Computed values

## V_N near the Al₂SiO₅/GaN(0001) interface, 4.1-Å depth in GaN relative to interface 1, (0001) (Ga-polar) GaN face adjoining Al₂SiO₅, bonded to 4 Ga atoms
TASK results
remark: one site in one model; the same calculation in HSE06 missed its lab check
effective correlation energy U (charge +2): -0.14 eV
effective correlation energy U (charge +1): 2.69 eV
effective correlation energy U (charge 0): 0.11 eV

## Ag interstitial near the amorphous Al₂O₃/amorphous InGa₃Zn₂O₈ interface, depth 1.5 Å in amorphous InGa₃Zn₂O₈ measured from interface 2, bonds to 4 O in the +3 charge state and to 3 O and 1 Zn in the +1 state
HISS results
remark: one site in one model; includes a wider rearrangement of the stack; the defect moves or rebonds away from this site; not converged with the cell's size
effective correlation energy U (charge +2): 0.23 eV

## near-interface V_O, amorphous Al₂O₃ on 1L MoS₂, distance to interface 1 = 6.2 Å, in a-Al₂O₃, Al coordination number 3
HSE06+D3(BJ) results
remark: one site in one model; a nearby site is lower; a lower state of another sort isn't counted; includes a wider rearrangement of the stack; not converged with the cell's size; a lower structure may be missing; this method missed its lab check
effective correlation energy U (charge +1): -0.85 eV

## V_Ga near the SiO₂/GaN interface on the polar faces of GaN, GaN (0001) Ga-face against SiO₂, interface 1, 5.9 Å into GaN, site bonded to 4 N
DFT-r2SCAN results
remark: one site in one model; not converged with the cell's size; an unsure charge correction; the same calculation in HSE06 missed its lab check
effective correlation energy U (charge -1): 0.31 eV
effective correlation energy U (charge -2): 0.44 eV